Calculated properties

At the TM level, a nanosheet of CuAsO₂ shows a conduction band minimum below the vacuum level of 2.5 eV. At the HSE level, MgBe₂P₂(11-20) in P-3m1, #164 (12.7 Å thick) shows a conduction band minimum below the vacuum level of 3.6 eV. According to vdW-DF3-opt2, the (001) surface of SrCa2Te3 in Immm (13.6 Å film) has a conduction band minimum below the vacuum level of 3.3 eV. At the r2SCAN+D3(BJ) level, BeCdSe₂(010) in Pmc2₁, #26 (13.9 Å thick) shows a conduction band minimum below the vacuum level of 3.4 eV. At the r²SCAN level, AgCuF₃(001) in Pnma, #62 (5.5 Å thick) (remark: doubtful) shows a conduction band minimum below the vacuum level of 5.9 eV. At the rVV10 level, a nanosheet of ZrTeS₄ in P2/m, #10 (3 monolayers) shows a conduction band minimum below the vacuum level of 5.1 eV. At the r²SCAN level, LiCrSe₂(11-20) in R-3m, #166 (7.3 Å thick) shows a conduction band minimum below the vacuum level of 4.7 eV. According to r2SCAN+rVV10, a substitutional P impurity at the Se site in a sheet of Mo₂S₂SeTe (substitution level 1/6) (remark: doubtful) has a conduction band minimum below the vacuum level of 4.9 eV. At the r²SCAN level, the (010) surface of RbLiCd3O4 in Cm (3.7 Å film) shows a conduction band minimum below the vacuum level of 1.8 eV. According to HSE, Tl₂CdGeS₄(001) in I-42m, #121 (16.2 Å thick) has a conduction band minimum below the vacuum level of 5.5 eV. According to HISS, a sheet of Cu2SnCl6 in R3 (2 layers) (remark: doubtful) has a conduction band minimum below the vacuum level of 4.5 eV. At the HSEsol level, a sheet of Si2Se in Cmcm (2 layers) shows a conduction band minimum below the vacuum level of 4.6 eV. According to r²SCAN, Sc₄GeTe₄(110) in C2/m, #12 (15.1 Å thick) has a conduction band minimum below the vacuum level of 4.3 eV. According to r²SCAN, the (010) surface of Ca2MgWO6 in P21/c (11.1 Å film) has a conduction band minimum below the vacuum level of 3.3 eV. At the r²SCAN level, the (010) surface of In4GaAs4Sb in Cm (8.6 Å film) shows a conduction band minimum below the vacuum level of 3.9 eV. According to r²SCAN, the (110) surface of CsIF in I4/mmm (9.3 Å film) has a conduction band minimum below the vacuum level of 3.0 eV.